According to r2SCAN, AcMnO3 [#221] has a mass per unit volume of 8.81 g/cm^3, a decomposition energy ΔEd (compound minus competing phases) of -67 meV per atom, an atomization energy per atom of 6.07 eV/atom and a N(EF) of 0.10 per eV per atom.
According to r2SCAN, Ca15Ge16N32Sr(301) [#82] (remark: may be polar) has a surface energy σ of 1.71 J m⁻².
At the the study of adsorption in HSE06+D4 (starting from r2SCAN's structures) level, CN5Zr6(131) [#12] shows an energy of adsorption of oxygen from D4-corrected HSE06 of -0.73 eV.
At the PBEsol level, Ba3CaZn2 [P4mm] shows a cell volume per atom of 37.0 Å^3/atom.
According to PBEsol, Ge6La4Mg7 [#12] has an enthalpy of formation of -0.60 eV/atom.
At the r2SCAN level, Al3Pa2Pt(21-30) [#194] shows a WF of 3.48 eV.
According to HSE06 with spin-orbit coupling, CaO6PdTe [#163] has an Eg,dir − Eg (HSE06+SOC) of 0.00 eV and a spin–orbit lowering of the HSE06 gap Eg of 0.01 eV.
According to r2SCAN, the (011) surface of Ag3P2O7 [Imma] has a surface energy σ of 0.48 J m⁻².
At the r2SCAN+rVV10 level, Cu2PdTe6 [#162] shows a net spin moment of 0.00 Bohr magnetons per atom.
At the r2SCAN level, the O interstitial in B3 beryllium telluride shows a binding energy of an extra oxygen atom to the host lattice of 1.19 eV, a ΔV on adding one O atom of 15.7 Å³ and a change in total magnetization of the cell upon insertion of one O atom of 0.00 μ_B.
At the the study of doping limits (r2SCAN, against HSE06's band edges) level, InO8P2Y [#119] shows an n-type doping limit below the CBM of 0.22 eV and a p-type dopability limit above the valence band edge of 1.01 eV.
According to derived from a search for surface states (r2SCAN), MgZrO3 [R-3] (remark: may differ on a face or cut of like energy) has a semi-local surface gap normalised to the bulk value, Eg,surf/Eg,bulk of 100 %.
At the r2SCAN+rVV10 level, Sc2NiGe [P21/m] shows an enthalpy of formation of -0.62 eV/atom.
According to HSE06, LiSCN [Pnma] has a net spin moment of 0.00 Bohr magnetons per atom.
At the the study of adsorption in HSE06+D4 (starting from r2SCAN's structures) level, the (0001) surface of ThCu2P2 [P-3m1] (remark: at this coverage) shows an energy of adsorption of hydrogen from D4-corrected HSE06 of 0.75 eV.
According to r2SCAN, Ba2GaInO5 [#74] has a cell volume per atom of 15.7 Å^3/atom.